{"compound": "monoclinic BiC2O3", "space_group": "C2/m, No. 12", "system": "biaxial ε_∥ = -0.8%, (100) plane", "method": "MACE-MPA-0+D3(BJ) (machine-learned potential)", "ΔE vs. the undeformed cell [meV per atom]": 0.760, "mean in-plane normal stress in the tension-positive convention [GPa]": -1.069}
{"compound": "trigonal CdHgMg2Te4", "space_group": "P3m1, No. 156", "system": "biaxial ε_∥ = +2%, (0001) plane", "method": "SevenNet-l3i5+D3(BJ) (machine-learned potential)", "ΔE vs. the undeformed cell [meV per atom]": 4.705, "mean in-plane normal stress in the tension-positive convention [GPa]": 1.091}
{"compound": "cubic Ni4RhTa", "space_group": "F-43m, No. 216", "system": "+1.5% biaxial (001) strain at constant perpendicular cell length", "method": "r²SCAN", "remark": "doubtful: two programs disagree under PBEsol", "ΔE vs. the undeformed cell [meV per atom]": 9.683}
{"compound": "stannite-type CdCu2Se4Sn", "system": "-3.6% biaxial (100) strain at constant perpendicular cell length", "method": "CHGNet 0.3.0 (machine-learned potential)", "ΔE vs. the undeformed cell [meV per atom]": 23.22, "mean in-plane normal stress in the tension-positive convention [GPa]": -4.450}
{"compound": "orthorhombic Be3HgS2Se2", "space_group": "Pmm2, No. 25", "system": "biaxial ε_∥ = -0.8%, (001) plane", "method": "LDA", "ΔE vs. the undeformed cell [meV per atom]": 0.880, "mean in-plane normal stress in the tension-positive convention [GPa]": -0.962}
{"compound": "trigonal CSi", "space_group": "P3m1, No. 156", "system": "uniaxial strain ∥ [11-20]: -3%", "method": "Vashishta (force field)", "ΔE vs. the undeformed cell [meV per atom]": 10.10, "uniaxial stress (+ tensile, − compressive) [GPa]": -10.47}
{"compound": "tetragonal CdHgS2", "space_group": "I-42d, No. 122", "system": "biaxial ε_∥ = +1%, (100) plane", "method": "SevenNet-0+D3(BJ) (machine-learned potential)", "ΔE vs. the undeformed cell [meV per atom]": 0.380, "mean in-plane normal stress in the tension-positive convention [GPa]": 0.236}
{"compound": "tetragonal AlB2N3", "space_group": "I-4m2, No. 119", "system": "biaxial ε_∥ = +2.25%, (110) plane", "method": "LAK", "ΔE vs. the undeformed cell [meV per atom]": 13.07, "mean in-plane normal stress in the tension-positive convention [GPa]": 12.98}